marcasite lithium superoxide was studied in r2SCAN shifted to the HSE06 gap, where its calculated optical absorption onset relative to E_g equals 0.23 eV, its E_onset (direct absorption, α = 10/μm) equals 2.55 eV, its direct-transition absorption coefficient α(589 nm) equals 0.00 per μm and its ideal PCE at 0.5 μm absorber thickness (direct transitions only) equals 11.9 %.
Within r2SCAN+rVV10 shifted to the HSE06 gap, ZrHSeI (space group R3m) is found to have a calculated optical absorption onset relative to E_g of 0.38 eV, an E_onset (direct absorption, α = 10/μm) of 2.69 eV, a direct-transition absorption coefficient α(589 nm) of 0.00 per μm and an ideal PCE at 0.5 μm absorber thickness (direct transitions only) of 8.4 %.
Within r2SCAN+rVV10 shifted to the HSE06 gap, Cs3Sn2Cl7 (space group I4/mmm) is found to have a calculated optical absorption onset relative to E_g of 0.00 eV, an E_onset (direct absorption, α = 10/μm) of 2.54 eV, a direct-transition absorption coefficient α(589 nm) of 6.1 per μm and an ideal PCE at 0.5 μm absorber thickness (direct transitions only) of 28.2 %.
Sn2VBr6 (space group P2_1/c) was studied in r2SCAN+U+rVV10 shifted to the HSE06 gap, where its calculated optical absorption onset relative to E_g equals 0.25 eV, its E_onset (direct absorption, α = 10/μm) equals 3.82 eV, its direct-transition absorption coefficient α(589 nm) equals 0.00 per μm and its ideal PCE at 0.5 μm absorber thickness (direct transitions only) equals 7.0 %.
Within r2SCAN+rVV10 shifted to the HSE06 gap, Ba2NpSe2S2 (space group I4/mmm) is found to have a calculated optical absorption onset relative to E_g of 0.03 eV, an E_onset (direct absorption, α = 10/μm) of 2.47 eV, a direct-transition absorption coefficient α(589 nm) of 0.00 per μm and an ideal PCE at 0.5 μm absorber thickness (direct transitions only) of 16.0 %.
Cu2CrSiS4 (space group I-42m) was studied in r2SCAN shifted to the HSE06 gap, where its calculated optical absorption onset relative to E_g equals 0.20 eV, its E_onset (direct absorption, α = 10/μm) equals 1.88 eV, its direct-transition absorption coefficient α(589 nm) equals 7.3 per μm and its ideal PCE at 0.5 μm absorber thickness (direct transitions only) equals 24.9 %.
Within r2SCAN+rVV10 shifted to the HSE06 gap, NiN2Se2 (space group C2/m) is found to have a calculated optical absorption onset relative to E_g of 0.68 eV, an E_onset (direct absorption, α = 10/μm) of 1.20 eV, a direct-transition absorption coefficient α(589 nm) of 63 per μm and an ideal PCE at 0.5 μm absorber thickness (direct transitions only) of 8.5 %.
Rb3PuCl7 (space group Cm) was studied in r2SCAN+rVV10 shifted to the HSE06 gap, where its calculated optical absorption onset relative to E_g equals 0.23 eV, its E_onset (direct absorption, α = 10/μm) equals 4.41 eV, its direct-transition absorption coefficient α(589 nm) equals 0.55 per μm and its ideal PCE at 0.5 μm absorber thickness (direct transitions only) equals 17.3 %.
Within r2SCAN+U shifted to the HSE06 gap, Ac4NiAl3O12 (space group I4/mmm) is found to have a calculated optical absorption onset relative to E_g of 0.04 eV, an E_onset (direct absorption, α = 10/μm) of 2.59 eV, a direct-transition absorption coefficient α(589 nm) of 4.7 per μm and an ideal PCE at 0.5 μm absorber thickness (direct transitions only) of 19.2 %.
Ca2BeP2 (space group Cmc2_1) was studied in r2SCAN shifted to the HSE06 gap, where its calculated optical absorption onset relative to E_g equals 1.28 eV, its E_onset (direct absorption, α = 10/μm) equals 2.28 eV, its direct-transition absorption coefficient α(589 nm) equals 5.5 per μm and its ideal PCE at 0.5 μm absorber thickness (direct transitions only) equals 3.3 %.
CaZrS3 (space group Pnma) was studied in r2SCAN shifted to the HSE06 gap, where its calculated optical absorption onset relative to E_g equals 0.16 eV, its E_onset (direct absorption, α = 10/μm) equals 2.54 eV, its direct-transition absorption coefficient α(589 nm) equals 0.00 per μm and its ideal PCE at 0.5 μm absorber thickness (direct transitions only) equals 17.0 %.
Within r2SCAN shifted to the HSE06 gap, AgCoS2 (space group R3m) is found to have a calculated optical absorption onset relative to E_g of 0.70 eV, an E_onset (direct absorption, α = 10/μm) of 2.16 eV, a direct-transition absorption coefficient α(589 nm) of 0.00 per μm and an ideal PCE at 0.5 μm absorber thickness (direct transitions only) of 12.1 %.
BaTeSe3 (space group Pnma) was studied in r2SCAN+rVV10 shifted to the HSE06 gap, where its calculated optical absorption onset relative to E_g equals 0.41 eV, its E_onset (direct absorption, α = 10/μm) equals 2.48 eV, its direct-transition absorption coefficient α(589 nm) equals 0.14 per μm and its ideal PCE at 0.5 μm absorber thickness (direct transitions only) equals 14.3 %.
Within r2SCAN shifted to the HSE06 gap, CdTcO4I (space group C2/m) is found to have a calculated optical absorption onset relative to E_g of 0.21 eV, an E_onset (direct absorption, α = 10/μm) of 2.94 eV, a direct-transition absorption coefficient α(589 nm) of 0.00 per μm and an ideal PCE at 0.5 μm absorber thickness (direct transitions only) of 14.5 %.
Within r2SCAN+U+rVV10 shifted to the HSE06 gap, TlRhVCl6 (space group P312) is found to have a calculated optical absorption onset relative to E_g of 0.18 eV, an E_onset (direct absorption, α = 10/μm) of 1.92 eV, a direct-transition absorption coefficient α(589 nm) of 15 per μm and an ideal PCE at 0.5 μm absorber thickness (direct transitions only) of 16.5 %.
Within r2SCAN+rVV10 shifted to the HSE06 gap, MnFeS2 (space group P-4m2) is found to have a calculated optical absorption onset relative to E_g of 0.42 eV, an E_onset (direct absorption, α = 10/μm) of 3.08 eV, a direct-transition absorption coefficient α(589 nm) of 0.00 per μm and an ideal PCE at 0.5 μm absorber thickness (direct transitions only) of 6.2 %.
Within r2SCAN shifted to the HSE06 gap, Y3PdO6 (space group R-3) is found to have a calculated optical absorption onset relative to E_g of 0.00 eV, an E_onset (direct absorption, α = 10/μm) of 2.61 eV, a direct-transition absorption coefficient α(589 nm) of 0.00 per μm and an ideal PCE at 0.5 μm absorber thickness (direct transitions only) of 8.2 %.
Within r2SCAN+U shifted to the HSE06 gap, perovskite MnVO3 is found to have a calculated optical absorption onset relative to E_g of 0.07 eV, an E_onset (direct absorption, α = 10/μm) of 2.50 eV, a direct-transition absorption coefficient α(589 nm) of 2.4 per μm and an ideal PCE at 0.5 μm absorber thickness (direct transitions only) of 27.7 %.
Within r2SCAN+rVV10 shifted to the HSE06 gap, Cs2Ce2PaSe6 (space group C2/m) is found to have a calculated optical absorption onset relative to E_g of 0.02 eV, an E_onset (direct absorption, α = 10/μm) of 4.18 eV, a direct-transition absorption coefficient α(589 nm) of 0.00 per μm and an ideal PCE at 0.5 μm absorber thickness (direct transitions only) of 15.6 %.
NiAlTeO6 (space group P42nm) was studied in r2SCAN+U shifted to the HSE06 gap, where its calculated optical absorption onset relative to E_g equals 0.06 eV, its E_onset (direct absorption, α = 10/μm) equals 2.79 eV, its direct-transition absorption coefficient α(589 nm) equals 0.00 per μm and its ideal PCE at 0.5 μm absorber thickness (direct transitions only) equals 17.9 %.
Ga2GeS (space group I-42d) was studied in r2SCAN shifted to the HSE06 gap, where its calculated optical absorption onset relative to E_g equals 0.12 eV, its E_onset (direct absorption, α = 10/μm) equals 2.38 eV, its direct-transition absorption coefficient α(589 nm) equals 4.0 per μm and its ideal PCE at 0.5 μm absorber thickness (direct transitions only) equals 27.1 %.
Within r2SCAN shifted to the HSE06 gap, Cu2FeGeS4 (space group I-42m) is found to have a calculated optical absorption onset relative to E_g of 0.39 eV, an E_onset (direct absorption, α = 10/μm) of 2.46 eV, a direct-transition absorption coefficient α(589 nm) of 0.00 per μm and an ideal PCE at 0.5 μm absorber thickness (direct transitions only) of 13.1 %.
Within r2SCAN+U shifted to the HSE06 gap, BaFe4InO7 (space group P2_1) is found to have a calculated optical absorption onset relative to E_g of 0.60 eV, an E_onset (direct absorption, α = 10/μm) of 2.43 eV, a direct-transition absorption coefficient α(589 nm) of 0.59 per μm and an ideal PCE at 0.5 μm absorber thickness (direct transitions only) of 15.3 %.
TlPaOS2 (space group P4/mmm) was studied in r2SCAN shifted to the HSE06 gap + spin-orbit coupling, where its calculated optical absorption onset relative to E_g equals 0.04 eV, its E_onset (direct absorption, α = 10/μm) equals 2.50 eV, its direct-transition absorption coefficient α(589 nm) equals 2.4 per μm and its ideal PCE at 0.5 μm absorber thickness (direct transitions only) equals 20.7 %.